Calculated properties

crystal & space group & case & theory & surface energy per unit area [J m⁻²] \\
\hline
Cu1 O1 Ti3(0 0 1) surface & Cmcm & - & r2SCAN meta-GGA & 2.2 \\
Co2 Fe1 Y2(0 2 1) surface & Cmce & - & r2SCAN meta-GGA & 1.4 \\
Th3AsN3 & R-3 & (0001) surface & r2SCAN meta-GGA & 1.1 \\
Lu4Al2O9 & P21/c & (001) surface & r²SCAN+rVV10 & 1.5 \\